DFT results

crystal & system & method & remark & Gibbs energy of the product complex relative to the separated reactants (25 °C) [kJ/mol] \\
\hline
H$_{3}$O⁺-assisted Si–O bond cleavage by HF in the low-k organosilicate cluster model Si(CH$_{3}$)(OH)$_{2}$-OH in aqueous solution & 3 extra explicit H2O, [preassociated etchant] = 1 M, associative mechanism & r2SCAN-D4/SMD//B3LYP-D4 & this method missed its lab check & -11.2 \\
the aqueous cleavage of the In-O bond of In(OH)2(H2O)-OSi(OH)3 (a cluster model of a silicate of In) by OH⁻ & 3 further explicit waters, etchant at 1 mol/L, hydrolysis & ωB97M-V/SMD//B3LYP-D4 & this method missed its lab check; includes the metal's uptake of water; the metal may hold too few waters; forms with a further bridge, which can be much lower, were left out & -48.7 \\